Simulation summary

DFT-PBEsol predicts that alpha-Ti (+4.5% shear strain between [11-20] and [1-100]) (remark: doubtful: differences from other cells or methods may come from unequal k-meshes, smearings or other settings; without LO-TO splitting) has a highest optical phonon frequency at Γ of 187 cm-1. DFT-PBEsol predicts that monoclinic W3TiN4 [Pm] has a mean density of states in a window of roughly ±0.2 eV centred on EF of 0.219 states/eV per atom.